DFT results

* LiNaBF5 (C2/c): DFT-HSE06 (remark: doubtful: it includes the strain energy of another functional's geometry) ΔH_mix relative to Li2BF5 (I41/amd) and Na2BF5 (I41/amd) -0.765 meV/atom
* Li3NaB2F10 (C2/m): DFT-r2SCAN (remark: doubtful: the cell and its end members may not have kept one structure) ΔH_mix relative to Li2BF5 (I41/amd) and Na2BF5 (I41/amd) 4.587 meV/atom